Calculated properties

PbMg3Se2Te2 (R3m); PBE; electron effective mass m*: 0.24 mₑ